Within mBEEF, the (110) surface plane of GaSn₂Bi intermetallic in I-42d (6.8 Å thick film) (remark: doubtful: it includes the strain energy of another functional's geometry) is found to have a surface energy of 0.50 J/m².
Neutral H at an interstitial site (Hᵢ) in Ba₂HgAsBi in Cc (30-atom cell, μi = μi(pure element)) was studied in PET-MAD-S 1.6 (machine-learned potential), where its defect formation energy equals 0.52 eV.
The (001) surface plane of MgAu₆Zn₅ intermetallic in Immm (6.6 Å thick film) was studied in r2SCAN+SOC, where its density of states within about 0.2 eV of the Fermi level equals 0.391 states/eV per atom.
Mn3Fe4Co in Pmm2 was studied in PBEsol+DMFT, where its largest lasting moment of a d shell in the paramagnet equals 0.408 μB, its largest instantaneous moment of a d shell equals 2.059 μB and its mass enhancement of the quasiparticles equals 1.530.
Within r2SCAN, Ir incorporated on the Ta sublattice (Ir_Ta) in 6H-Ba₄Ta₂O₉ in P6₃/m (1 out of 4) is found to have a net spin moment of the cell of 2 μB and a largest spin moment on one atom of 1.143 μB.
The (11-20) surface plane of InBiTe₂ (indium bismuth telluride) in R3m (11.0 Å thick film) was studied in HISS, where its calculated band gap equals 1.03 eV.
The (110) surface plane of Pt₅Ge₂ (platinum germanide) in C2/c (9.9 Å thick film) was studied in HSE06, where its work function equals 5.31 eV.
The (11-20) surface plane of SrCu intermetallic in R-3m (6.4 Å thick film) was studied in r2SCAN, where its work function equals 2.87 eV.
Within r2SCAN, Cd₂SnSe₄ (cadmium tin selenide) in I-4 is found to have a mean electron mass of 0.14 electron masses.
Within r2SCAN, CoSbS (cobalt antimony sulfide) in P2₁/c is found to have a mean distance from S to its 4 nearest neighbours of 2.354 Å.
Cl incorporated on the O sublattice (Cl_O) (site 1 of 3) in Ba₂LaRuO₆ (barium lanthanum ruthenium oxide) in P-1 (1 out of 24) was studied in HISS (remark: not the ground state), where its calculated gap between filled and empty levels equals 0.932 eV, its net spin moment of the cell equals 11 μB and its largest spin moment on one atom equals 1.998 μB.
The (100) surface plane of MgYAl₄ intermetallic in Immm (4.5 Å thick film) was studied in LDA, where its work function equals 4.24 eV.
Within r2SCAN+D4, the (010) surface plane of KNaZnO₂ (potassium sodium zinc oxide) in C2/c (9.6 Å thick film) is found to have a calculated band gap of 1.64 eV.
Ca incorporated on the Ba sublattice (Ca_Ba) (site 1 of 2) in Ba₃LaTe₄ (barium lanthanum telluride) in Cmmm (1 out of 12) was studied in PBEsol, where its substitution energy equals 0.82 eV.
Within PBEsol, As incorporated on the P sublattice (As_P) (next to 2 Al, 1 Ga and 1 P) in GaAlP₂ (gallium aluminum phosphide) in C2/m (1 out of 16) is found to have a substitution energy of 0.30 eV.
A neutral O vacancy in SrMnTeO6 in P312 (27-atom cell) was studied in HSE06, where its calculated widest gap near the Fermi level equals 1.538 eV, its calculated gap between filled and empty levels equals 1.538 eV, its net spin moment of the cell equals 9 μB and its largest spin moment on one atom equals 2.889 μB.